DFT results

Compound	System	Method	Remark	Result
amorphous Zr2Al2O7 network	reaction Zr-O + HBr → Zr-Br + H-O of one molecule with one Zr-O bond, attack at Zr in 7-fold O coordination, breaking a typical 2.19 Å bond to O, which has 1 Al and 3 Zr nearest neighbors and bond angles of 101°, 105° and 114° with that bond	r2SCAN+rVV10	a learned potential made the glass; other bonds change too	zero-point correction to the energy of the molecule beside the bond before it reacts (relative to the free gas and the empty glass) 0.11 eV
amorphous Si40C44H60 (SiC:H, [H] = 42 at.%)	reaction Si-H + CH3OH → Si-OCH3 + H2 of one molecule with one Si-H bond, one typical 1.49 Å Si–H bond, bonded neighbours: 1 H and 3 C for the target Si, 1 Si for the outgoing H	r2SCAN+rVV10	the glass is a bond-switching model	zero-point correction to the energy of the molecule beside the bond before it reacts (relative to the free gas and the empty glass) 0.09 eV; zero-point correction to the transition-state energy (relative to the free gas and the empty glass) -0.04 eV; zero-point correction to the reaction energy (from the free gas and the empty glass, with the by-product removed to the gas) -0.14 eV
amorphous SiOₓ with x = 1.5 (modelled as Si44O66)	reaction Si-O + H2 → Si-H + H-O of one molecule with one Si-O bond, at one 1.62 Å bond picked as typical, with the attacked Si bonded to 3 O and 1 Si, and the leaving O to 2 Si at an angle of 148° to the bond	r2SCAN+rVV10	the glass is a bond-switching model	zero-point correction to the energy of the molecule beside the bond before it reacts (relative to the free gas and the empty glass) 0.09 eV; zero-point correction to the transition-state energy (relative to the free gas and the empty glass) 0.13 eV; zero-point correction to the reaction energy (from the free gas and the empty glass) 0.24 eV
Si32C16O48H32 model of organosilicate glass (SiCOH) in which one bridge in four is CH2	reaction Si-C + HBr → Si-Br + H-C of one molecule with one Si-C bond, at a typical Si–C linkage of 1.85 Å, target Si bonded to 2 O and 2 C, leaving C to 2 H and 2 Si, with Si–C–X angles of 109°, 109° and 110°	r2SCAN+rVV10	the glass is a bond-switching model	zero-point correction to the energy of the molecule beside the bond before it reacts (relative to the free gas and the empty glass) 0.08 eV; zero-point correction to the transition-state energy (relative to the free gas and the empty glass) 0.07 eV; zero-point correction to the reaction energy (from the free gas and the empty glass) 0.17 eV
amorphous HfSiO4 network	reaction Si-O + HCl → Si-Cl + H-O of one molecule with one Si-O bond, at one typical 1.65 Å bond of the attacked SiO4 unit, leaving O shared by 1 Si and 2 Hf, its other bonds at 125° and 137° to this one	r2SCAN+rVV10	a learned potential made the glass	zero-point correction to the energy of the molecule beside the bond before it reacts (relative to the free gas and the empty glass) 0.08 eV
amorphous Hf2Si2O5N2 network	reaction Hf-O + NH3 → Hf-NH2 + H-O of one molecule with one Hf-O bond, at one representative 2.33 Å Hf–O bond, attacked Hf coordinated by 5 O and 2 N, leaving O by 1 Si and 2 Hf at 87° and 108° to that bond	r2SCAN+rVV10	a learned potential made the glass; other bonds change too	zero-point correction to the energy of the molecule beside the bond before it reacts (relative to the free gas and the empty glass) 0.19 eV
organosilicate glass (SiCOH) with CH3/Si = 1 (Si22C22O33H66 model)	reaction Si-CH3 + CH3OH → Si-OCH3 + CH4 of one molecule with one Si-CH3 bond, at one 1.84 Å Si–C linkage selected for a low-energy saddle point, target Si bonded to 3 O and 1 C, leaving C to 3 H and 1 Si, with Si–C–X angles of 111°, 111° and 112°	r2SCAN+rVV10	the glass is a bond-switching model	zero-point correction to the energy of the molecule beside the bond before it reacts (relative to the free gas and the empty glass) 0.04 eV; zero-point correction to the transition-state energy (relative to the free gas and the empty glass) -0.08 eV; zero-point correction to the reaction energy (from the free gas and the empty glass, with the by-product removed to the gas) -0.01 eV
H-free amorphous silicon oxycarbide with 9 at.% C (Si42C10O64 model)	reaction Si-O + HBr → Si-Br + H-O of one molecule with one Si-O bond, one representative site, d(Si–O) = 1.66 Å, ∠Si–O–Si = 129°, attacked Si bound to 3 O + 1 C, leaving O to 2 Si	r2SCAN+rVV10	the glass is a bond-switching model	zero-point correction to the energy of the molecule beside the bond before it reacts (relative to the free gas and the empty glass) 0.04 eV